Simulation summary

monoclinic Hf2ZrTaS8 (space group Cm), nitrogen atom occupying a sulfur lattice site (N_S) (site 6 of 8), 1 in 16 by OFR2 (remark: doubtful: it includes the strain energy of another functional's geometry) → substitution energy 0.18 eV
Li2SrSnSe4 (space group I-42m), Mg substituting for Li, 1 in 8 by DFT-LDA (remark: doubtful: it includes the strain energy of another functional's geometry) → substitution energy 0.96 eV
tetragonal TiMnCu4Ga2 (space group P4/mmm), tantalum atom occupying a titanium lattice site (Ta_Ti), 1 in 4 by DFT (PBEsol) → substitution energy 1.11 eV
PtAu2Sn3 (space group R-3c), Ge substituting for Sn, 1 in 12 by SOGGA (remark: doubtful: it includes the strain energy of another functional's geometry) → substitution energy 0.53 eV
triclinic SnSi5 (space group P1), arsenic atom occupying a silicon lattice site (As_Si) (site 8 of 10), 1 in 30 by r2SCAN meta-GGA (remark: doubtful) → substitution energy 0.54 eV
orthorhombic Pt2Pd4B (space group Fddd), indium atom occupying a palladium lattice site (In_Pd), 1 in 16 by PET-OMat-S (machine-learned potential) → substitution energy -0.88 eV
trigonal MgPb2Se3 (space group P-3m1), chlorine atom occupying a selenium lattice site (Cl_Se) (site 3 of 4), 1 in 18 by AM05 (remark: doubtful: it includes the strain energy of another functional's geometry) → substitution energy -0.10 eV
KNaGdTaO5 (space group P4/nmm), F substituting for O (4-fold site), 1 in 20 by SevenNet-l3i5 (machine-learned potential) → substitution energy 0.12 eV
Pd5AuAs (space group P4/mmm), Zn substituting for Pd (11-fold site), 1 in 20 by SevenNet-0 (machine-learned potential) → substitution energy -0.45 eV
RbGaBr6 (space group P1), Te substituting for Br (site 3 of 6), 1 in 18 by DFT (PBEsol) → substitution energy 2.51 eV
La2Ag4ZnAl3 (space group C222), Si substituting for Al (4-fold site), 1 in 9 by DFT (PBEsol) → substitution energy -0.21 eV
hexagonal nickel nitride, aluminum atom occupying a nickel lattice site (Al_Ni), 1 in 18 by DFT-LDA (remark: doubtful: it includes the strain energy of another functional's geometry) → substitution energy -0.88 eV
A15 V3Pd, arsenic atom occupying a vanadium lattice site (As_V), 1 in 24 by r2SCAN meta-GGA → substitution energy -0.42 eV
TaWSSe3 (space group Cm), Br substituting for Se (site 1 of 6), 1 in 12 by HSE06+D3(BJ) (remark: doubtful: it includes the strain energy of another functional's geometry) → substitution energy -0.62 eV
rhombohedral HgAsP (space group R3m), antimony atom occupying a phosphorus lattice site (Sb_P), 1 in 16 by rev-vdW-DF2 (remark: doubtful: it includes the strain energy of another functional's geometry) → substitution energy 0.41 eV
WMo3S2Te6 (space group Pm), Nb substituting for Mo (site 3 of 3), 1 in 6 by r2SCAN+D3(BJ) → substitution energy -0.98 eV
PbO2 (space group Pnma), Pd substituting for Pb, 1 in 8 by r2SCAN+SOC (remark: doubtful: it includes the strain energy of another functional's geometry) → substitution energy 1.58 eV
trigonal MgHg3Zn2Te6 (space group P3m1), gallium atom occupying a mercury lattice site (Ga_Hg) (site 1 of 3), 1 in 9 by r2SCAN meta-GGA (remark: doubtful) → substitution energy 0.18 eV
monoclinic In3Ga2AsSb4 (space group C2), germanium atom occupying a gallium lattice site (Ge_Ga) (site 2 of 2), 1 in 6 by DFT (PBEsol) (remark: doubtful) → substitution energy 0.82 eV
Sr4IrO6 (space group R-3c), Te substituting for Ir, 1 in 4 by r2SCAN+rVV10 (remark: doubtful: it includes the strain energy of another functional's geometry) → substitution energy -1.04 eV
tetragonal Zr4FeNi (space group I422), cobalt atom occupying an iron lattice site (Co_Fe), 1 in 4 by r2SCAN meta-GGA → substitution energy -0.65 eV
rhombohedral Rb2K2CdBi2 (space group R-3m), mercury atom occupying a cadmium lattice site (Hg_Cd), 1 in 4 by HSE06 hybrid DFT (remark: doubtful: it includes the strain energy of another functional's geometry) → substitution energy -0.18 eV
anticotunnite magnesium silicide, germanium atom occupying a silicon lattice site (Ge_Si), 1 in 16 by DFT-LDA (remark: doubtful: it includes the strain energy of another functional's geometry) → substitution energy -0.40 eV
rhombohedral MgLa2SnO6 (space group R-3), barium atom occupying a lanthanum lattice site (Ba_La), 1 in 6 by HSE06 hybrid DFT (remark: doubtful: it includes the strain energy of another functional's geometry) → substitution energy 4.82 eV
CaTi2O4-type magnesium aluminate, sulfur atom occupying an oxygen lattice site (S_O) (next to 2 Al and 2 Mg), 1 in 40 by DFT-LDA (remark: doubtful: it includes the strain energy of another functional's geometry) → substitution energy 6.50 eV
hexagonal CaNb6Sn6 (space group P6/mmm), cadmium atom occupying a tin lattice site (Cd_Sn) (site 1 of 3), 1 in 12 by r2SCAN meta-GGA → substitution energy 1.45 eV
Hf2Ge (space group P-62m), Zr substituting for Hf (11-fold site), 1 in 18 by DFT (PBEsol) → substitution energy -0.26 eV
Co5Ni3Si4 (space group Pm), Sb substituting for Si (site 4 of 4), 1 in 8 by DFT (PBEsol) → substitution energy 2.25 eV
CdI2-type silicon disulfide (space group P-3m1), gold atom occupying a silicon lattice site (Au_Si), 1 in 9 by vdW-DF2 → substitution energy 2.09 eV
orthorhombic Cu3PS2Se2 (space group Pmn2_1), tellurium atom occupying a selenium lattice site (Te_Se) (site 1 of 2), 1 in 8 by HSE06 hybrid DFT (remark: doubtful: it includes the strain energy of another functional's geometry) → substitution energy 0.63 eV
trigonal Ru2Ni5Ge2Si2 (space group P3m1), copper atom occupying a nickel lattice site (Cu_Ni) (next to 1 Ge, 3 Ni, 6 Ru and 4 Si), 1 in 15 by DFT (PBEsol) (remark: doubtful) → substitution energy 0.70 eV
1T-TaS2 (space group P-3m1), V substituting for Ta, 1 in 9 by rVV10 → substitution energy 0.13 eV